Computed values

MS-B86bl predicts that Ti substituting for Si in Ta2Si [I4/mcm] (1 in 8) (remark: doubtful: it includes the strain energy of another functional's geometry) has a substitution energy of 3.0 eV.